First-principles data

gaseous MoCp2(NH2)2, name: diamidobis(cyclopentadienyl)molybdenum / binary-encounter-Bethe (BEB) theory on Hartree-Fock orbitals with an ωB97M-V threshold (remark: not checked against measurements; Hartree-Fock's electronic state may differ from DFT's) / maximum total electron-impact ionization cross section: 33.0 Å² / position of the maximum in the electron ionisation cross-section: 73 eV
gaseous Rh(MeCp)(C2H4), name: (ethylene)(methylcyclopentadienyl)rhodium / binary-encounter-Bethe (BEB) theory on Hartree-Fock orbitals with an ωB97M-V threshold (remark: not checked against measurements; Hartree-Fock's electronic state may differ from DFT's) / maximum total electron-impact ionization cross section: 24.5 Å² / position of the maximum in the electron ionisation cross-section: 75 eV
gaseous RuOCl, name: chlorooxoruthenium / binary-encounter-Bethe (BEB) theory on Hartree-Fock orbitals with an ωB97M-V threshold (remark: not checked against measurements; its ionization threshold is unsure; Hartree-Fock's electronic state may differ from DFT's; a ground state's spin is unsure) / maximum total electron-impact ionization cross section: 8.86 Å² / position of the maximum in the electron ionisation cross-section: 82 eV
gaseous ZrF2(NMe2)2, name: bis(dimethylamido)difluorozirconium / binary-encounter-Bethe (BEB) theory on Hartree-Fock orbitals with an ωB97M-V threshold (remark: not checked against measurements; Hartree-Fock's electronic state may differ from DFT's) / maximum total electron-impact ionization cross section: 20.1 Å² / position of the maximum in the electron ionisation cross-section: 86 eV
gaseous Mo(CO)2(PF3), name: dicarbonyl(trifluorophosphine)molybdenum / binary-encounter-Bethe (BEB) theory on Hartree-Fock orbitals with an ωB97M-V threshold (remark: not checked against measurements; Hartree-Fock's electronic state may differ from DFT's) / maximum total electron-impact ionization cross section: 15.9 Å² / position of the maximum in the electron ionisation cross-section: 92 eV
gaseous Nb(NtBu)Cl2, name: (tert-butylimido)dichloroniobium / binary-encounter-Bethe (BEB) theory on Hartree-Fock orbitals with an ωB97M-V threshold (remark: not checked against measurements; Hartree-Fock's electronic state may differ from DFT's) / maximum total electron-impact ionization cross section: 22.2 Å² / position of the maximum in the electron ionisation cross-section: 74 eV
gaseous GaH2(NH3), name: amminedihydridogallium / binary-encounter-Bethe (BEB) theory on Hartree-Fock orbitals with an ωB97M-V threshold (remark: not checked against measurements) / maximum total electron-impact ionization cross section: 7.48 Å² / position of the maximum in the electron ionisation cross-section: 66 eV
gaseous HfCl(OMe)3, name: chlorotrimethoxohafnium / binary-encounter-Bethe (BEB) theory on Hartree-Fock orbitals with an ωB97M-V threshold (remark: not checked against measurements; Hartree-Fock's electronic state may differ from DFT's) / maximum total electron-impact ionization cross section: 19.6 Å² / position of the maximum in the electron ionisation cross-section: 82 eV
gaseous Rh(EtCp)(cod), name: (1,5-cyclooctadiene)(ethylcyclopentadienyl)rhodium / binary-encounter-Bethe (BEB) theory on Hartree-Fock orbitals with an ωB97M-V threshold (remark: not checked against measurements; Hartree-Fock's electronic state may differ from DFT's) / maximum total electron-impact ionization cross section: 40.6 Å² / position of the maximum in the electron ionisation cross-section: 75 eV
gaseous Ru(allyl)(CO)3, name: (allyl)tricarbonylruthenium / binary-encounter-Bethe (BEB) theory on Hartree-Fock orbitals with an ωB97M-V threshold (remark: not checked against measurements; Hartree-Fock's electronic state may differ from DFT's) / maximum total electron-impact ionization cross section: 19.5 Å² / position of the maximum in the electron ionisation cross-section: 86 eV
gaseous MnO2Cl, name: chlorodioxomanganese / binary-encounter-Bethe (BEB) theory on Hartree-Fock orbitals with an ωB97M-V threshold (remark: not checked against measurements; its ionization threshold is unsure; Hartree-Fock's electronic state may differ from DFT's; a ground state's spin is unsure) / maximum total electron-impact ionization cross section: 7.88 Å² / position of the maximum in the electron ionisation cross-section: 91 eV
gaseous AlCl2(dmp), name: dichloro(3-dimethylaminopropyl)aluminium / binary-encounter-Bethe (BEB) theory on Hartree-Fock orbitals with an ωB97M-V threshold (remark: not checked against measurements) / maximum total electron-impact ionization cross section: 23.3 Å² / position of the maximum in the electron ionisation cross-section: 74 eV
gaseous TiCl3(NEt2), name: trichloro(diethylamido)titanium / binary-encounter-Bethe (BEB) theory on Hartree-Fock orbitals with an ωB97M-V threshold (remark: not checked against measurements; Hartree-Fock's electronic state may differ from DFT's) / maximum total electron-impact ionization cross section: 23.9 Å² / position of the maximum in the electron ionisation cross-section: 76 eV
gaseous RuO2Br2, name: dibromodioxoruthenium / binary-encounter-Bethe (BEB) theory on Hartree-Fock orbitals with an ωB97M-V threshold (remark: not checked against measurements; its ionization threshold is unsure; Hartree-Fock's electronic state may differ from DFT's) / maximum total electron-impact ionization cross section: 13.3 Å² / position of the maximum in the electron ionisation cross-section: 78 eV
gaseous Te(CF3)2, name: bis(trifluoromethyl)tellurium / binary-encounter-Bethe (BEB) theory on Hartree-Fock orbitals with an ωB97M-V threshold (remark: not checked against measurements) / maximum total electron-impact ionization cross section: 12.0 Å² / position of the maximum in the electron ionisation cross-section: 104 eV
gaseous GeMe3(NH2), name: aminotrimethylgermane / binary-encounter-Bethe (BEB) theory on Hartree-Fock orbitals with an ωB97M-V threshold (remark: not checked against measurements) / maximum total electron-impact ionization cross section: 14.8 Å² / position of the maximum in the electron ionisation cross-section: 72 eV